Calculated properties

formula, symmetry, method, remark, heat of formation [eV/atom]
YCuGa, C2/m, PBEsol, -, -0.54
RbNaBa₂P₂, P4̄m2, r2SCAN, -, -0.85
CoPtSe₄, C2/m, SOGGA11, doubtful: it includes the strain energy of another functional's geometry, -0.22
TiIr7, Fm-3m, PBEsol, -, -0.37
La₂Mn₄RhB₄, Fmmm, LDA, doubtful: it includes the strain energy of another functional's geometry, -0.31
V₄Pd₅Pt₃, C2, PET-OMat-S (machine-learned potential), -, -0.40
Hg2SiTe4, I-42m, r2SCAN, -, -0.15
hexagonal dicobalt germanide, -, r2SCAN, "doubtful: a missing or small moment may come from starting with too little spin, or none", 0.08
LaLuAl2O6, R32, r2SCAN, -, -3.62
Co4NiSi5, P4/m, SevenNet-l3i5 (machine-learned potential), -, -0.42
Co₂AlSn, I4/mmm, PET-OMat-S (machine-learned potential), -, -0.20
NpCo₂Ge₂, I4/mmm, LDA, -, -0.22
Mg₃LaZr₂, P4/mmm, vdW-DF-cx, doubtful: it includes the strain energy of another functional's geometry, 0.07
Lu₃Co₂Zn, P4/mmm, GAM, -, -0.07
Ti₃MoSi₄C₈, R3m, optB88-vdW, doubtful: it includes the strain energy of another functional's geometry, -0.10
Sn₂LaPt, Cmcm, HSE06, -, -0.95
Sc₅C₃N, P6₃mc, PBEsol, -, -0.66
Pb3Se4, Pbam, TPSS, doubtful: it includes the strain energy of another functional's geometry, -0.37
SrBF₅, Pmn2₁, WC, -, -3.48
TaRh3Co3Al, Amm2, HSE06, -, -0.12
Al₅N₃PSb, R3m, r2SCAN, -, -0.83
Nb₈Co, I4/mmm, MACE-MPA-0 (machine-learned potential), -, -0.02
PPbF₇, P1̄, r2SCAN+rVV10+SOC, -, -2.78
Ge₂PbS₃, P3̄m1, LAK, -, -0.29